At the r2SCAN level, Cd₂Zn₂MgTe₅ [P1] shows a bulk modulus K of 43 GPa.